Computed values

Formula; Symmetry; Theory; Average volume per atom [Å³ per atom]
ruthenium silicide (Ru₃Si); Fm3̄m; DFT-PBEsol; 13.2
intermetallic HfTiPd₆; P4/mmm; PET-OMat-S (machine-learned potential); 15.6
skutterudite LaOs₄As₁₂; -; DFT-r2SCAN; 18.6
Ca5Tl4Sn; P4/mmm; DFT-PBEsol; 27.8